Computed values

Formula, System, Method, Remark, ν̃_harm [1/cm], Harmonic band position after H → D exchange [1/cm]
α-cristobalite SiO₂(101) slab bearing 4.9 single silanols (≡Si-OH) per square nanometer of surface, "band of the torsion of OH bonded to Si (the 3rd highest in wavenumber of 3 such; one mode per cell) at the reacting site after the step Si-O-H* + HfCl4 → Si-O-HfCl3* + HCl (earlier: SiCl4 binds at O-H and loses Cl as HCl, then H2O replaces the grafted group's Cl with OH, releasing HCl (three times)), cell covering 1.6 square nanometres", r2SCAN+rVV10, "such values missed their lab check in r2SCAN+rVV10; the product may have lower forms; less sure, as it couples to atoms that were held", 486, 357